Relaxed structures from a DFT study of S on O's site in ZnO (P63mc)

They can include metastable forms, forms that only their symmetry keeps from distorting, and reference structures, such as a clean host or a free molecule. Many lattices were held, and may come from another functional. Learned potentials proposed many of the starting structures, and made any amorphous part.

A supercell with the defect (69 O, 1 S and 70 Zn atoms, charge +1, net moment 1 μB), relaxed in HSE06:
140
Lattice="0 11.2078 -5.2115 8.0885 -8.4059 -5.2115 -8.0885 -8.4059 -5.2115" pbc="T T T"
O 0.002 -9.343 -13.663
S -0.004 -3.74 -13.696
Zn 0.001 -7.48 -13.036
Zn -3.227 -1.854 -13.036
Zn 3.229 -1.856 -13.028
Zn -1.851 -4.842 -12.941
Zn 1.84 -4.827 -12.909
Zn 0.009 -1.608 -12.94
O -0.001 -13.018 -11.134
O -1.62 -10.259 -11.056
O 1.62 -10.263 -11.059
O -3.235 -7.47 -11.056
O 0.003 -7.467 -11.057
O 3.239 -7.48 -11.059
O -3.224 -1.871 -11.06
O 3.228 -1.877 -11.054
O -4.848 0.934 -11.053
O 4.84 0.925 -11.057
O -1.639 -4.69 -11.016
O 1.661 -4.698 -10.985
O 0.003 -1.826 -10.993
O -1.619 0.944 -11.045
O 1.616 0.942 -11.045
Zn -0.031 -14.936 -10.757
Zn 0.011 -3.73 -10.464
Zn -1.608 -12.128 -10.431
Zn 1.61 -12.132 -10.434
Zn 0.002 -9.339 -10.431
Zn -1.612 -6.566 -10.398
Zn 1.623 -6.581 -10.385
Zn -3.248 -3.721 -10.404
Zn 3.27 -3.722 -10.384
Zn -4.85 -0.936 -10.442
Zn -1.636 -0.914 -10.396
Zn 1.643 -0.915 -10.392
Zn 4.853 -0.942 -10.436
Zn -6.464 1.871 -10.436
Zn -3.237 1.872 -10.42
Zn -0.001 1.87 -10.412
Zn 3.236 1.869 -10.422
Zn 6.458 1.862 -10.449
O -4.847 -6.522 -8.456
O 4.835 -6.517 -8.467
O -6.451 -3.724 -8.469
O 0.002 -3.739 -8.475
O 6.458 -3.723 -8.468
O -4.839 -0.964 -8.464
O 4.84 -0.968 -8.459
O 6.426 1.791 -8.46
O 4.819 4.665 -8.453
O -1.642 -12.072 -8.446
O 1.653 -12.066 -8.449
O -3.255 -9.311 -8.444
O -0.001 -9.324 -8.449
O 3.257 -9.312 -8.448
O -1.619 -6.538 -8.431
O 1.614 -6.544 -8.422
O -3.232 -3.744 -8.439
O 3.239 -3.741 -8.421
O -1.621 -0.932 -8.426
O 1.624 -0.93 -8.423
O -6.431 1.807 -8.448
O -3.227 1.868 -8.438
O -0.001 1.87 -8.432
O 3.226 1.867 -8.437
O -4.827 4.664 -8.444
O -1.604 4.678 -8.448
O 1.602 4.68 -8.449
Zn -4.853 -10.276 -7.823
Zn 4.851 -10.282 -7.825
Zn -1.638 -10.207 -7.81
Zn 1.64 -10.202 -7.81
Zn -3.242 -7.453 -7.808
Zn -0.005 -7.465 -7.802
Zn 3.242 -7.456 -7.807
Zn -4.854 -4.663 -7.812
Zn -1.606 -4.666 -7.821
Zn 1.612 -4.669 -7.823
Zn 4.864 -4.665 -7.808
Zn -6.468 -1.863 -7.825
Zn -3.229 -1.885 -7.812
Zn 0.002 -1.879 -7.834
Zn 3.229 -1.882 -7.8
Zn 6.472 -1.863 -7.823
Zn -4.809 0.874 -7.82
Zn -1.609 0.932 -7.802
Zn 1.607 0.932 -7.8
Zn 4.804 0.869 -7.817
Zn -3.185 3.731 -7.821
Zn -0.001 3.736 -7.813
Zn 3.18 3.73 -7.823
Zn -1.613 6.55 -7.826
Zn 1.616 6.552 -7.827
O -6.446 -7.489 -5.903
O 6.413 -7.505 -5.935
O 0.004 -1.876 -5.856
O -3.231 3.741 -5.852
O 3.244 3.74 -5.853
O 1.619 6.545 -5.85
O -3.239 -7.467 -5.828
O -0.006 -7.474 -5.829
O 3.226 -7.472 -5.829
O -4.864 -4.673 -5.832
O -1.617 -4.669 -5.843
O 1.618 -4.668 -5.842
O 4.866 -4.671 -5.828
O -3.241 -1.879 -5.841
O 3.24 -1.87 -5.828
O -1.617 0.932 -5.823
O 1.619 0.936 -5.822
O 0.005 3.735 -5.833
O -1.614 6.545 -5.849
O 0.001 9.349 -5.838
Zn -4.864 -6.541 -5.228
Zn -1.618 -6.532 -5.218
Zn 1.607 -6.532 -5.222
Zn 4.849 -6.543 -5.238
Zn -3.238 -3.744 -5.214
Zn 0 -3.737 -5.216
Zn 3.238 -3.741 -5.216
Zn -1.616 -0.954 -5.237
Zn -4.848 -0.941 -5.211
Zn 1.614 -0.946 -5.225
Zn 4.852 -0.933 -5.208
Zn -3.242 1.873 -5.23
Zn 0 1.869 -5.206
Zn 3.243 1.875 -5.22
Zn -1.614 4.683 -5.229
Zn 1.627 4.683 -5.23
Zn 0.003 7.477 -5.218
O -1.62 -0.963 -3.261
O -3.241 -3.746 -3.235
O 0.001 -3.731 -3.239
O 3.242 -3.739 -3.235
O 1.616 -0.95 -3.247
O -0.004 1.87 -3.213
Zn -1.657 0.909 -2.702
Zn 1.641 0.918 -2.669
Zn 0.003 3.778 -2.683
Zn -0.001 -1.869 -2.609
